Calculated properties

formula, symmetry, system, functional, remark, surface energy per unit area [J/m²], experimental value
titanium dioxide (TiO₂), Pnma, "(001) slab, film thickness 9.0 Å", SCAN, doubtful: it includes the strain energy of another functional's geometry, 0.86, "TiO2 (rutile, P42/mnm): mean surface energy = 2.2 J/m² (surface enthalpy)"
AlGa₅N₆, P31m, "(101̄0) slab, film thickness 14.4 Å", DFT-PBE, -, 1.65, -
HfSiC₂, R3m, "(112̄0) slab, film thickness 5.0 Å", DFT (LDA), doubtful: it includes the strain energy of another functional's geometry, 2.11, -
HfO2, P42/nmc, "(100) surface, 10.7 Å film", DFT-PBE, doubtful: it includes the strain energy of another functional's geometry, 1.00, -
zinc telluride (ZnTe), F4̄3m, "(110) slab, film thickness 10.9 Å", DFT-PBE, -, 0.25, "surface energy = 0.56 J/m² ((110) face, fracture energy, fracture experiments)"
VNbCO, R3m, "(112̄0) slab, film thickness 6.1 Å", MACE-MPA-0 (machine-learned potential), -, 1.62, -
In₃ScC₃, P6̄m2, "(112̄0) slab, film thickness 3.8 Å", DFT-r2SCAN, -, 0.44, -
Ni₂CoFe₂Mn, P2/m, "(001) slab, film thickness 6.1 Å", LDA (VWN), doubtful: it includes the strain energy of another functional's geometry, 2.42, -
Sc₂YN₃, P3̄m1, "(101̄0) slab, film thickness 5.6 Å", DFT (LDA), -, 3.36, -
ordered Cs₀.₅Rb₀.₅H, R3̄m, "(112̄0) slab, film thickness 6.4 Å", RPBE, doubtful: it includes the strain energy of another functional's geometry, 0.17, -
InAuTe₂, P3m1, "(112̄0) slab, film thickness 6.9 Å", DFT (LDA), doubtful: it includes the strain energy of another functional's geometry, 0.29, -
In₆AsP₂Sb₃, P31m, "(101̄0) slab, film thickness 6.7 Å", DFT-PBE, -, 0.35, -
eta2-CuAl, -, "(100) slab, film thickness 6.0 Å", DFT-PBE, -, 1.38, -
Ag₃Pt, Pm3̄m, "(111) slab, film thickness 6.9 Å", MACE-MPA-0 (machine-learned potential), -, 0.87, -
CuTi, P4/mmm, "(110) slab, film thickness 5.6 Å", DFT-PBE, doubtful: it includes the strain energy of another functional's geometry, 1.62, -
AlAg₄, R3̄m, "(101̄1) slab, film thickness 5.0 Å", EAM (force field), -, 1.08, -
ZnReHf₂, Fm3̄m, "(110) slab, film thickness 9.2 Å", DFT-PBEsol, -, 2.08, -
AgNaClBr, R3m, "(112̄0) slab, film thickness 8.1 Å", DFT-PBE, doubtful: it includes the strain energy of another functional's geometry, 0.18, -
NbTiZrN₃, Imm2, "(010) slab, film thickness 4.4 Å", DFT-PBEsol, doubtful: it includes the strain energy of another functional's geometry, 1.66, -
CuNiCoRu, I4̄m2, "(100) slab, film thickness 3.6 Å", DFT-PBE, doubtful: it includes the strain energy of another functional's geometry, 2.08, -
scheelite-type strontium tungstate, -, "(001) slab, film thickness 8.9 Å", DFT-r2SCAN, -, 0.54, -
rock-salt LiCl, Fm-3m, "(110) surface, 7.2 Å film", PBE+D3, doubtful: it includes the strain energy of another functional's geometry, 0.53, -
NiPd, P6̄m2, "(112̄0) slab, film thickness 4.1 Å", DFT-PBE, -, 1.68, -
AgCu3O2, R-3m, "(0001) surface, 12.5 Å film", DFT-PBE, -, 0.18, -